First-principles data

α-cristobalite SiO2(101) surface with 2.4 OSi(CH3)3 and 2.4 OH groups per nm², O atom (in a molecule with no bond to the surface; bonded to C; accepting an H bond from O) of intact adsorbed HCOOH, θ = 0.61 nm⁻²; r²SCAN ΔSCF on r²SCAN+rVV10 geometries (remark: its lab check passed, but had no case like this; one of several forms of this termination; at best metastable, as a reacted form is lower); O 1s BE (vs. E_vac of the adsorbate-free surface, one-point calibration to experiment): 537.51 eV; O 1s core-level shift with respect to the substrate line: 0.24 eV; initial-state contribution to the O 1s core-level shift relative to the substrate peak: 0.10 eV; relaxation contribution to the O 1s chemical shift with respect to the substrate peak: 0.14 eV
clean monoclinic HfO2(-111) surface, surface O atom (bonded to 2 Hf, and to Si of the adsorbate; 0.1 Å above the adsorbate-free surface's top heavy atom) beside the adsorbed product of the step SiMe3(NMe2) → SiMe3* + NMe2*, θ = 0.76 nm⁻²; r²SCAN ΔSCF on r²SCAN+rVV10 geometries (remark: its lab check passed, but had no case like this; the product may have lower forms); O 1s BE (vs. E_vac of the adsorbate-free surface, one-point calibration to experiment): 536.15 eV; O 1s core-level shift with respect to the substrate line: 0.67 eV; initial-state contribution to the O 1s core-level shift relative to the substrate peak: 0.06 eV; relaxation contribution to the O 1s chemical shift with respect to the substrate peak: 0.61 eV
hydroxylated α-Al2O3(0001) surface with 15.3 bridging OH groups per nm², surface O atom (bonded to 2 Al, and to Al of the adsorbate; accepting an H bond from O; level with the adsorbate-free surface's top heavy atom; one of 2 alike) beside the adsorbed product of the step O-H* + O-AlMe(OiPr)* → (O)2Al(OiPr)* + CH4 (earlier: AlMe2(OiPr) monomer binds at O-H and loses Me as CH4), θ = 0.73 nm⁻²; r²SCAN ΔSCF on r²SCAN+rVV10 geometries (remark: its lab check passed, but had no case like this; the product may have lower forms); O 1s BE (vs. E_vac of the adsorbate-free surface, one-point calibration to experiment): 533.98 eV; O 1s core-level shift with respect to the substrate line: -0.26 eV; initial-state contribution to the O 1s core-level shift relative to the substrate peak: -0.60 eV; relaxation contribution to the O 1s chemical shift with respect to the substrate peak: 0.34 eV